DFT results

## perovskite SrTiO3, (111) film at 0% biaxial strain, space group R3c, pseudocubic axes a ≤ b ≤ c, single domain at 0 K and fixed strain
r²SCAN+rVV10 with PBEsol's Born charges and ε∞ results
remark: this method missed its lab check; functionals disagree over twofold along one direction; functionals disagree on whether it's polar; the cell is polar, so this may be a frozen ferroelectric's response; its symmetry isn't settled; omits the quantum motion that keeps real SrTiO3 non-polar
lower bound on the highest principal static permittivity: 460